At the PBE+D3(BJ) level, MoSSe [P6₃mc] (under uniaxial strain of -0.8% in the [11̄00] direction) shows a lowest zone-centre optic mode frequency (negative when imaginary) of 33.69 1/cm.
According to DFT-PBE, RhCo₃Si₄ [R3] has a lowest zone-centre optic mode frequency (negative when imaginary) of 151.0 1/cm.
According to DFT-PBEsol, Mg₂Zn₃CdO₆ [Cm] (under uniaxial strain of +1.5% in the [010] direction) has an energy difference ΔE with respect to the unstrained lattice of 0.928 meV per atom and a σ (uniaxial, tension positive) of 1.579 GPa.
At the DFT (LDA) level, a nanosheet of FePTe₃ (uniaxial strain of +4% in the sheet plane, transverse to the shortest primitive vector) shows an electron affinity (EA) of 4.93 eV.